{"compound": "amorphous InGaZnO₄ with a low mass density of 5.53 g cm⁻³", "system": "O atom (bonded to 2 In and 1 Zn; to 1 In, 1 Ga and 1 Zn without the defect; 1.57 Å from the defect) at an O vacancy (charge +2; the missing O was bonded to 3 In and 1 Ga; nearest metals In at 1.7 Å, Ga at 2.5 Å, In at 2.5 Å, In at 2.6 Å and Zn at 3.0 Å)", "method": "r2SCAN", "remark": "not checked against measurements; a learned potential made the glass; includes a lasting rearrangement of the glass; without the cell's charged background, about 0.2 eV higher per unit of positive charge; with the core hole its sign may differ", "initial-state O 1s core-level binding energy shift relative to the O average in the defect-free film [eV]": -0.48, "initial-state oxygen 1s core-electron binding energy minus that of the same atom without the defect [eV]": -0.04}